First-principles data

[GGA-PBEsol] InNi2Cr (space group Pm-3m, No. 221), keeping the CrNi2Al lattice: density of states within about 0.4 eV of the Fermi energy = 0.821 states/eV per atom, DOS spin polarization near EF = 25.73 %, maximum local spin moment = 2.048 μB
[LDA] PdNb2Te4 (space group C2/m, No. 12): average volume per atom = 22.9 Å^3/atom